First-principles data

the aqueous equilibrium [SnCl2(H2O)4]²⁺ + Cl⁻ ⇌ [SnCl3(H2O)3]⁺ + H2O | LC-ωPBE-D3(BJ)/SMD//B3LYP-D4 with no outer waters (remark: the same calculation in ωB97M-V/SMD missed its lab check; the method's mean absolute error on like measurements is 8.8 log units) | log10 of the binding constant at 25 °C 18.1
rutile SnO2 (space group P42/mnm), Zn on Sn's site | DD-RSH-CAM | distance from the Zn atom to its nearest neighbour, O (charge +2) 1.88 Å | displacement of the Zn atom from the lattice site (charge +2) 0.92 Å | distance from the Zn atom to its nearest neighbour, O (charge 0) 1.96 Å | displacement of the Zn atom from the lattice site (charge 0) 0.28 Å | distance from the Zn atom to its nearest neighbour, O (charge -1) 2.03 Å | displacement of the Zn atom from the lattice site (charge -1) 0.13 Å
monoclinic HfO$_2$($\bar{1}$11) bearing 2.3 terminal and 2.3 bridging OH groups per nm², after uptake of 3.1 HCl per nm², 1.31 nm² surface cell | r2SCAN+rVV10 (remark: a rebuilt layer, which a real surface needn't reach) | mean Bader charge before the modification (surface O bonded to 1 H of the added atoms) -1.28 e | mean Bader charge after the modification (surface O bonded to 1 H of the added atoms) -1.28 e | mean length of the intact back bonds to Hf before the modification (surface O bonded to 1 H of the added atoms) 2.171 Å | mean length of the intact back bonds to Hf after the modification (surface O bonded to 1 H of the added atoms) 2.170 Å
carbon at the coincidence-lattice interface between the (0001) face of Ru and the (001) face of TiN, solute coverage 1 atom per 1.01 nm², 16:11 coincidence cell, 4.3° rotation, TiN strained 3.1% and -0.2% | r²SCAN (remark: this method missed its lab check; an idealized interface, with no sites tried inside the TiN) | Rice-Wang change in the work of separation per solute atom (negative if embrittling) (solute on the TiN fracture surface) 1.42 eV | change in the work of separation per area (solute on the TiN fracture surface) 0.22 J/m²
gas-phase reaction Si3H8 + NH3 → SiH(SiH3)2(NH2) + H2 | transition-state theory on ωB97M-V//PBE0-D3(BJ) (remark: not checked against measurements; the barrier from the reactants' complex may be much higher) | log10 of the rate per molecule in s⁻¹ under 100 Pa of the co-reactant (200 °C) -14.9 | log10 of the rate per molecule in s⁻¹ under 100 Pa of the co-reactant (300 °C) -11.8 | log10 of the rate per molecule in s⁻¹ under 100 Pa of the co-reactant (400 °C) -9.7
HfF$_4$(100) slab, reaction Hf(NMe2)3* + F* + Ga(NMe2)3(g) → Hf(NMe2)4* + GaF(NMe2)2(g) at a top Hf atom (originally bonded to 6 F), 1.52 nm² surface cell | ωB97M-V//r2SCAN+rVV10 (remark: not checked against measurements; a state may be metastable) | reaction energy of the ligand's uptake 0.16 eV
Al5Mo (space group R-3c), Al on Mo's site | RPBE + dilute-defect thermodynamics with r2SCAN vibrations (remark: not checked against measurements) | log10 of the equilibrium concentration per lattice site at 400 °C (stoichiometric crystal) -6.2 | log10 of the equilibrium concentration per lattice site at 400 °C (0.2 at.% excess Al) -2.7 | log10 of the equilibrium concentration per lattice site at 400 °C (0.2 at.% excess Mo) -18.0
reaction Al(CH3CH(CH2)CH3)2(Cp)* → Al(CH3CH(CH2)CH3)2* + (Cp)* on Al-terminated γ-TiAl(110) | optB88-vdW//rev-vdW-DF2 (remark: this method puts whole depositions too far uphill) | reaction energy (each species adsorbed separately) -0.67 eV